Computed values

Formula; Case; Theory; Remark; Tensile (+) or compressive (−) surface stress along the cell's 7.67 Å axis [N/m]; Surface stress ⊥ 7.67 Å cell edge (+ tensile, − compressive) [N/m]; Shear surface stress abs(f_12) (axis 1 along the 7.67 Å lattice vector) [N/m]
a free-standing (111) film of 8 cation layers cut from cubic (fluorite, Fm-3m) CeO2; bare; r²SCAN+rVV10; not checked against measurements; 3.71; 3.68; 0.02